Simulation summary

Calculations on a free-standing Hf0.5Zr0.5O2 slab (parent phase: polar orthorhombic Pca21, orientation: (100), cation layers: 6) (P ∥ c, alternating Hf/Zr planes, 1×2 supercell, unpassivated, 1 Be_Hf + 1 V_O per 51 Å² cell, dopants in the subsurface cation layer of the face with the lower pre-doping vacuum level) with one-shot HSE06 on r2SCAN+rVV10 orbitals and geometries (remark: the same calculation in r2SCAN+rVV10 missed its lab check; the doped film is only metastable; the doped film is only metastable with the dopants in the middle; includes a rearrangement of a face with the dopants in the middle) yield a segregation energy of Be from the film's middle, negative if favorable of -1.892 eV per Be.